| Formula | Symmetry | System | Functional | Remark | Result |
|---|---|---|---|---|---|
| tetragonal ZnSb2O6 | P4_2/mnm | tungsten-on-antimony substitution | DD-RSH-CAM | further charges may be stable | (+/0) defect level below the bottom of the conduction band 0.35 eV |
| rhombohedral double perovskite Ba2BiSbO6 | - | oxygen vacancy | DD-RSH-CAM | - | (0/2−) defect level below the bottom of the conduction band 0.70 eV |
| rhombohedral Sc6MoO12 | R-3 | scandium interstitial | r²SCAN with HSE06 band edges | further charges may be stable | (2+/+) defect level below the bottom of the conduction band 0.31 eV |
| weberite-type Ca2Sb2O7 | - | antimony interstitial | DD-RSH-CAM | further charges may be stable | (2+/+) defect level below the bottom of the conduction band 0.26 eV |
| monoclinic La2GaN3 | C2/c | oxygen-on-nitrogen substitution, 8f site at (0.17, 0.32, 0.37) | r²SCAN with HSE06 band edges | - | (+/−) defect level below the bottom of the conduction band 0.13 eV |
| kyawthuite (BiSbO4) | - | tungsten-on-antimony substitution | DD-RSH-CAM | - | (+/0) defect level below the bottom of the conduction band 1.28 eV; (0/−) defect level below the bottom of the conduction band 0.45 eV; (−/2−) defect level above the top of the valence band 4.93 eV; (−/2−) defect level below the bottom of the conduction band 0.13 eV |
| Mg2NbN3 | C2/c | S on N's site, site 4e at 0 0.1 0.25 | r²SCAN with HSE06 band edges | further charges may be stable | (+/0) defect level below the bottom of the conduction band 0.08 eV |
| tetragonal BaAg2O2 | I4_1/amd | silver-on-barium antisite | r²SCAN with HSE06 band edges | further charges may be stable | (−/3−) defect level below the bottom of the conduction band 0.25 eV |
| monoclinic C12H16CaK2N12O16 | C2/m | oxygen-on-nitrogen antisite, at (x, y, z) = (0, 0.15, 0), Wyckoff 4g | r²SCAN+rVV10 with HSE06 band edges | - | (−/2−) defect level below the bottom of the conduction band 0.14 eV |
| monoclinic Ag2PO3F | C2/c | silver interstitial | r²SCAN with HSE06 band edges | further charges may be stable | (+/−) defect level below the bottom of the conduction band 0.56 eV |
| Nb2MoO8 | P1 | interstitial O | r²SCAN with HSE06 band edges | - | (0/2−) defect level below the bottom of the conduction band 1.11 eV |
| scheelite-type ZrSiO4 | - | niobium-on-zirconium substitution | r²SCAN with HSE06 band edges | - | (0/−) defect level below the bottom of the conduction band 0.80 eV |